[DD-PBE0 on r2SCAN geometries] interstitial Rh in amorphous AlN, total charge 0, sample mean over the set of cells (remark: not checked against measurements; a learned potential made the glass): diffusion barrier for 10 Å of travel starting at the global-minimum site = 3.23 eV
[r2SCAN on r2SCAN+rVV10 geometries] unsupported (110) slab of rutile SnO2 (space group P42/mnm) containing 4 cation layers, 2×1 cell, 1 × (3 O replaced by 2 N) on each face per 43 Å² cell (remark: not checked against measurements): E_surf (mean of both faces, relative to the crystal and free NH3 and H2O at 0 K) = 2.6 J/m^2, E_rel (ref. bulk P42/mnm rutile + free NH3 + free H2O, T = 0 K) = 887.7 meV per cation, reaction energy per 3 O replaced by 2 N in the bare film, consuming NH3 and releasing H2O (negative if favorable) = 3.604 eV, unsigned vacuum potential jump ΔV_vac between opposite faces = 0.00 eV
[ωB97M-V/SMD//B3LYP-D4] first intermediate in the aqueous oxidation of the Si-H bond of SiH(OH)2-H by peracetic acid, 3 further explicit waters, etchant at 1 mol/L, multistep oxidation; at this point: adduct: bond order (Wiberg) of the Si–H linkage to the departing fragment = 0.84, IAO charge on the central Si atom = 1.34 e, partial charge on the leaving hydrogen from intrinsic atomic orbital analysis = -0.22 e
[DD-PBE0 on r2SCAN+rVV10 geometries] Ruddlesden-Popper Ba4Ti3O10, (001) film at 0% biaxial strain, space group Fmm2 (remark: not checked against measurements): calculated energy band gap = 3.8 eV
[LAK on r2SCAN geometries] amorphous indium gallium zinc oxide with an atomic ratio of In:Ga:Zn = 3:2:1, O atom (bonded to 1 In and 2 Zn; 3.81 Å from the defect) at interstitial H (charge -1; as a hydroxyl; nearest metals Ga at 2.4 Å, Ga at 2.5 Å, Zn at 2.5 Å, In at 2.7 Å and In at 2.7 Å) (remark: such values missed their lab check; a learned potential made the glass; it may ionize in a larger cell; metals trap two of the electrons, and in HSE06 such forms are almost never as stable as charge +1): ¹⁷O quadrupolar coupling constant C_Q = 4.28 MHz
[rev-vdW-DF2//r2SCAN+rVV10] anatase TiO2(001) ALD starting surface with 4.7 terminal hydroxyls (OH) per nm², reaction O-H* + O-TiF3* → (O)2TiF2* + HF (later ligand exchange; following O-H* + TiF4 → O-TiF3* + HF; the grafted Ti is bonded to one O and one OH of the surface), 1.28 nm² surface cell (remark: not checked against measurements): E_rxn to fully separated products = 0.75 eV, energy change of reaction up to the adsorbed products = 0.46 eV, desorption energy E_des (gaseous product) = 0.29 eV
[r2SCAN on HSE06 geometries] monoclinic ZrO2 [P21/c], Ga on Zr's site next to a vacancy of O, charge 0, spin 1/2, on the O site with 3 Zr at a mean 2.09 Å, about C1 symmetry, nucleus: Zr with 6 O at 2.04 to 2.26 Å, with the most spin (remark: hardly checked against measurements for such a metal; this charge is never the stable one; much of the isotropic part may be the PAW potential's error; the isotropic part is numerically unsure by about 3 MHz; the orbital term is left out, and may be large; the isotropic part lacks core polarization; in a test radical the isotropic part was over 25% off the all-electron value): isotropic hyperfine parameter a for zirconium-91 = -74.6 MHz
[harmonic transition-state theory on RPBE//rev-vdW-DF2] the reaction Ru(chd)* → Ru(cyclo[CH2CHCHCHCHCH])* + H* on Al/Ru-terminated RuAl(110), chd: 1,3-cyclohexadiene (remark: an adsorbate's ring lies on the surface, and has nearly left its metal; the barrier may be too low, as DFT didn't follow the whole path): 300 °C reverse rate constant per site at unit coverages, log10(k/s⁻¹) = 9.8
[r2SCAN] Hf solute at the Σ11 (332)/[1-10] symmetrical tilt grain boundary of bcc Mo, most favorable segregation site, 1 solute per 0.93 nm²: r_min(Hf–Mo) measured from the solute = 2.78 angstrom, Bader charge on the Hf solute atom = 1.28 e, Voronoi volume VV of solute Hf = 18.9 Å^3
[PBEsol ΔSCF on r2SCAN+rVV10 geometries] Cu(111) (clean surface), Cl atom (in Cl4Ta; bonded to Ta) of the adsorbed product of the step TaCl5 → TaCl4* + Cl*, adsorbed at an areal density of 1.14/nm² (remark: not checked against measurements; the product may have lower forms): ΔEB(Cl 2p3/2) + Φ(adsorbate-free surface), relative to the average over 5 Cl bonded to Ta in gaseous TaCl5 = -2.35 eV
[DD-PBE0 on HSE06 geometries] m-hafnia, Pd incorporated on the Hf sublattice (PdHf), charge -3, spin 1/2, about C1 symmetry, nucleus: O with 4 Hf at 2.08 to 2.32 Å, 4.56 Å from the atom with the most spin: ¹⁷O hyperfine coupling (Axx + Ayy + Azz)/3 = -3.64 MHz, ¹⁷O dipolar hyperfine coupling T (A∥ = a_iso + 2T) = -0.85 MHz, nuclear quadrupole coupling constant of ¹⁷O = -0.74 MHz, net unpaired spin inside the atomic Voronoi polyhedron = 0.005 electrons
[HSE06] cubic Y2O3 [Ia-3], Si on Y's site next to a vacancy of O, charge +2, spin 1/2, on the Y site with 6 O at a mean 2.28 Å, about C1 symmetry, nucleus: O with 4 Y at 2.20 to 2.36 Å, 6.06 Å from the atom with the most spin: ¹⁷O hyperfine coupling (Axx + Ayy + Azz)/3 = -10.6 MHz, ¹⁷O dipolar hyperfine coupling T (A∥ = a_iso + 2T) = -1.39 MHz, nuclear quadrupole coupling constant of ¹⁷O = -0.73 MHz, quadrupole asymmetry parameter = 0.47, net unpaired spin inside the atomic Voronoi polyhedron = 0.010 electrons, l = 0 projected spin population in the atom's PAW sphere = 0.001 electrons
[ωB97M-V/SMD//B3LYP-D4] the aqueous cleavage of the Ga-O bond of GaF2(H2O)-OGa(OH)2(H2O) (a cluster model of Ga2O3) by water, 3 further explicit waters, in pure water, hydrolysis (remark: this method missed its lab check; includes the metal's uptake of water; the metal may hold too few waters; forms with a further bridge, which can be much lower, were left out): Gibbs free energy change from the separated reactants to the product complex at 25 °C = -17.1 kJ mol⁻¹
[HSE06 on r2SCAN geometries] In-Ga-O in the amorphous phase (In:Ga at. ratio 1:2), O atom (bonded to 1 In and 2 Ga; 2.99 Å from the defect) at an O vacancy (charge 0; the missing O was bonded to 3 In and 1 Ga; nearest metals Ga at 1.8 Å, In at 2.0 Å, In at 2.0 Å, In at 2.8 Å and In at 3.6 Å) (remark: such values missed their lab check; a learned potential made the glass): ¹⁷O quadrupolar coupling constant C_Q = 4.13 MHz
[r2SCAN] Al3Ni2 [P-3m1], Au diffusion by exchange with a vacancy, substitutional on the Al site, paired with V_Al (remark: in the lowest pair an atom of Ni has filled the Al vacancy and left its own site empty): Q_Bader(Au), lowest-energy state = -1.49 e, m_Au, lowest-energy state = 0 μB, ground-state relaxation volume = -4.9 Å^3, shortest Au–Al interatomic distance in the most stable configuration = 2.60 angstrom, shortest Au–Ni interatomic distance in the most stable configuration = 2.65 angstrom
[DLPNO-CCSD(T)/CBS//B3LYP-D4 plus ωB97M-V/SMD solvation] the aqueous cleavage of the Si-C bond of Si(OH)2-CH2 in the ring Si(OH)2CH2(SiH2CH2) (a cluster model of SiC or SiCO) by OH⁻, 3 further explicit waters, etchant at 1 mol/L, associative path (remark: this method missed its lab check; the change with temperature is unreliable): log10 of the pseudo-first-order Eyring rate constant per bond in s⁻¹ at 80 °C and 1 mol/L etchant = 4.1
[LAK on r2SCAN geometries] amorphous indium gallium zinc oxide with an atomic ratio of In:Ga:Zn = 3:1:1, Zn atom (bonded to 4 O; 2.84 Å from the defect) at an O vacancy with one H 2.9 Å away (charge -1; as H on metal; the missing O was bonded to 2 In, 1 Ga and 1 Zn; the metals nearest to the vacant site are In at 1.4 Å, Ga at 1.7 Å, In at 2.5 Å, Zn at 2.5 Å and In at 3.6 Å) (remark: such values missed their lab check; a learned potential made the glass; metals trap two of the electrons, and in HSE06 such forms are almost never as stable as charge +1): ⁶⁷Zn quadrupole coupling C_Q (eQV_zz/h) = -26.2 MHz
[transition-state theory with Eckart tunneling on r2SCAN-D4//ωB97X-D3(BJ)] homogeneous gas-phase protolytic reaction between Al(C2H5)3 and CH3CH2OH producing Al(CH3CH2O)(C2H5)2 and C2H6 (remark: the same calculation in ωB97M-V missed its lab check on rates; overstated, as the saddle lies below the reactants): log10 k at 100 °C (high-pressure limit, k in cm³ molecule⁻¹ s⁻¹) = -9.9, log10 k at 200 °C (high-pressure limit, k in cm³ molecule⁻¹ s⁻¹) = -10.9, log10 k at 300 °C (high-pressure limit, k in cm³ molecule⁻¹ s⁻¹) = -11.6, log10 k at 400 °C (high-pressure limit, k in cm³ molecule⁻¹ s⁻¹) = -12.1
[rev-vdW-DF2] sublimation 1/3 Sn3(Me)6S3(s) → SnC2H6S(g), molecular crystal in the P21/c structure, primitive cell of 8 formula units (remark: this method missed its lab check on differences between like compounds; this functional's sublimation energies depend on the pseudopotentials): molar sublimation enthalpy Δ_subH_m(298 K) = 199.4 kJ mol⁻¹
[r2SCAN] diffusion of the interstitial F along the coincidence interface of tetragonal MoSi2(110) with Si-terminated 3C-SiC(111), 4:9 coincidence cell, rotation angle 0.1°, SiC strained by -2% and -2.3% (remark: this method missed its lab check; an idealized interface): activation energy for migration along [-111] = 1.84 eV, migration energy barrier for the in-plane direction perpendicular to [-111] = 1.91 eV, migration barrier along the easiest direction, referenced to bulk = 1.38 eV, migration barrier in the easiest direction minus the bulk's, plus the segregation energy = -3.26 eV
[DD-PBE0 on HSE06 geometries] β-gallium(III) oxide [C2/m], F–Be complex (FO–BeGa), charge +1, spin 1/2, on the Ga site with 4 O at a mean 1.84 Å and the O site with 3 Ga at a mean 1.91 Å, about C1 symmetry, nucleus: Ga with 4 O at 1.83 to 1.87 Å, 3.25 Å from the atom with the most spin (remark: the isotropic part lacks core polarization): gallium-69 contact hyperfine constant = -23.7 MHz, axial hyperfine coupling constant b of ⁶⁹Ga (with A∥ = a + 2b) = 0.52 MHz
[r2SCAN] alpha-aluminum oxide [R-3c], La–C complex (LaAl–CAl), charge -2, C1 symmetry, local vibrational mode: the 2nd highest of 2, mainly a stretch of O-C (remark: its lab check passed, but had no case like this): harmonic vibrational frequency shift on substituting ¹³C for the defect's ¹²C = -14.5 cm^-1, ¹⁶O → ¹⁸O isotope shift of the harmonic frequency for an O atom 1.45 Å from the defect C atom = -12.7 cm^-1
[B3LYP-D4/C-PCM] the aqueous oxidation of the Ge-Si bond of GeH(SiH3)2-SiH3 (a cluster model of SiGe) by H2O2 with HCl, 3 further explicit waters, etchant at 1 mol/L, its parts already together, one-step oxidation (remark: this method missed its lab check; ωB97M-V's barriers for Ge and SiGe are far above those from measured etch rates): G(top) − G(bottom) at 25 °C for the two points that set the ωB97M-V barrier = 123.9 kJ mol⁻¹
[PBEsol] alpha-cristobalite SiO2(101) with mixed OSiMe3/OH termination (2.4 and 2.4 groups/nm², respectively), band of the antisymmetric Si-C stretch of CH3 bonded to Si (mixed with the rock of CH3 bonded to Si; one mode per cell) at the reacting site after the step O-H* + SiMe3(NMe2) → O-SiMe3* + HNMe2, cell area 1.6 nm² (remark: not checked against measurements; one of several forms of this termination; the product may have lower forms): out-of-plane IR intensity per cell = 0.4 km/mol